{"formula": "In2SbP", "sg": "I-42d", "xc": "r2SCAN+rVV10", "net magnetic moment μ [μ_B/atom]": 0.0}
{"formula": "Na₂Sb₃Te₆", "sg": "C2/m", "xc": "r2SCAN+rVV10", "net magnetic moment μ [μ_B/atom]": 0.0}
{"formula": "Y2GeO5", "sg": "C2/c", "xc": "hybrid DFT (HSE06)", "net magnetic moment μ [μ_B/atom]": 0.0}
{"formula": "VSi", "sg": "Pnma", "xc": "DFT (r2SCAN)", "net magnetic moment μ [μ_B/atom]": 0.0}
{"formula": "Ir₈MgCu₈Sr₁₅O₄₈", "sg": "P1", "xc": "r2SCAN+U", "net magnetic moment μ [μ_B/atom]": 0.1}
{"formula": "Zr₈Ge₇MoO₃₂", "sg": "I4̄", "xc": "DFT (r2SCAN)", "net magnetic moment μ [μ_B/atom]": 0.0}
{"formula": "TiCr₃Li₂O₈", "sg": "C2/m", "xc": "hybrid DFT (HSE06)", "net magnetic moment μ [μ_B/atom]": 0.0}
{"formula": "CrAlO₃", "sg": "R3̄", "xc": "DFT (r2SCAN)", "net magnetic moment μ [μ_B/atom]": 0.0}
{"formula": "Ta₅ZrC₆", "sg": "C2/m", "xc": "DFT (r2SCAN)", "net magnetic moment μ [μ_B/atom]": 0.0}
{"formula": "InAuLi₆", "sg": "R3̄m", "xc": "r2SCAN+rVV10", "net magnetic moment μ [μ_B/atom]": 0.0}
{"formula": "Ba2GeS4", "sg": "Pnma", "xc": "DFT (r2SCAN)", "net magnetic moment μ [μ_B/atom]": 0.0}
{"formula": "V₁₆Zn₁₅BiO₄₈", "sg": "P1", "xc": "r2SCAN+U", "remark": "the magnetic order is undecided", "net magnetic moment μ [μ_B/atom]": 0.2}
{"formula": "W₅Se₂", "sg": "I4/mmm", "xc": "r2SCAN+rVV10", "net magnetic moment μ [μ_B/atom]": 0.0}
{"formula": "Bi10Te3", "sg": "R-3m", "xc": "r2SCAN+D4", "net magnetic moment μ [μ_B/atom]": 0.0}
{"formula": "Be15RuO16", "sg": "Cm", "xc": "DFT (r2SCAN)", "net magnetic moment μ [μ_B/atom]": 0.0}
{"formula": "FeCuO₃", "sg": "R3̄", "xc": "r2SCAN+U", "net magnetic moment μ [μ_B/atom]": 0.6}